ZrW₂MoSe₃S₅ (Pm) by DFT (LDA) (remark: doubtful: it includes the strain energy of another functional's geometry) -> energy of mixing from ZrW2MoS8 and ZrW2MoSe8 in the Pmm2 structure 5.429 meV/atom